SnRb2Cl2Br4 (#12); LAK (remark: doubtful: it includes the strain energy of another functional's geometry); formation energy per atom: -1.64 eV/atom
YBa3 (#225); WC; formation energy per atom: 0.14 eV/atom
LuLaS3 (#62); r2SCAN; formation energy per atom: -2.47 eV/atom
ordered Mg0.25Zn0.75Se0.5Te0.5 (#6); PET-OMat-S (machine-learned potential); formation energy per atom: -0.70 eV/atom
AlCu5 (#65); r2SCAN; formation energy per atom: -0.13 eV/atom
InScO3 (#148); PBEsol; formation energy per atom: -2.60 eV/atom
Ru5Mo (#189); PET-OMAD-S (machine-learned potential); formation energy per atom: -0.02 eV/atom
InAlTe2 (I4/mcm); SG4; formation energy per atom: -0.31 eV/atom
SnSrSe2 (#8); r2SCAN; formation energy per atom: -1.40 eV/atom
Tl2AlZn3Y3La3 (#44); vdW-DF; formation energy per atom: -0.35 eV/atom
PbSc2S4 (R-3m); r²SCAN+rVV10+SOC; formation energy per atom: -1.72 eV/atom
SnMg3S4 (#123); HSE06; formation energy per atom: -1.19 eV/atom
SnMgPbSe3 (#44); HSE06; formation energy per atom: -0.76 eV/atom
Ti2C (#227); MS-PBEl; formation energy per atom: -0.69 eV/atom
Cu4AgTi (#216); r2SCAN; formation energy per atom: -0.04 eV/atom
SrCu2Si (P63/mmc); OFR2; formation energy per atom: -0.30 eV/atom
AgAu5 (#187); HSE06; formation energy per atom: 0.00 eV/atom
YScZn2 (P4/mmm); r2SCAN; formation energy per atom: -0.41 eV/atom
InPt6Si (#123); r²SCAN+rVV10 (remark: doubtful: it includes the strain energy of another functional's geometry); formation energy per atom: -0.40 eV/atom
CoRh5 (#123); optB86b-vdW (remark: doubtful: it includes the strain energy of another functional's geometry); formation energy per atom: 0.03 eV/atom
ordered Na0.5Li0.5CaAs0.5P0.5 (#25), 1/1 SL; PET-OMat-S (machine-learned potential); formation energy per atom: -0.89 eV/atom
Ca2AgAu (Amm2); HSE06 (remark: doubtful: it includes the strain energy of another functional's geometry); formation energy per atom: -0.52 eV/atom
ordered Na0.5K0.5Se0.5S0.5 (#156); HSE06; formation energy per atom: -0.88 eV/atom
TiMoSiGe3 (#5); PBEsol; formation energy per atom: -0.40 eV/atom
ordered Mo0.25W0.75C (#8); r2SCAN; formation energy per atom: 0.31 eV/atom
RuNb2Ti2 (#139); PBEsol; formation energy per atom: -0.28 eV/atom
SnPb3S4 (#166); PET-OMAD-S (machine-learned potential); formation energy per atom: -0.53 eV/atom
ordered InGaGeTe0.5Se2.5 (#38); r2SCAN; formation energy per atom: -0.33 eV/atom
ordered In0.4Ga0.2Al0.4N (#8); r2SCAN; formation energy per atom: -0.77 eV/atom
NbMoY2Si2 (#115); r2SCAN; formation energy per atom: -0.68 eV/atom
HfS (#216); RPA@r²SCAN; formation energy per atom: -0.80 eV/atom
MgCaO2 (#129); HSE06; formation energy per atom: -2.70 eV/atom